Calculated properties

Calculations on MgHg$_{2}$Se$_{3}$ in Imm2, #44 with r²SCAN+rVV10 yield a volume of 27.9 Å³ per atom.
Calculations on NbVO$_{5}$ in P4/n, #85 with r²SCAN+U+rVV10 yield a volume of 12.8 Å³ per atom.